First-principles data

C18H12Cl2N2O4 (P-1) by r²SCAN+rVV10 -> heat of formation -0.2 eV/atom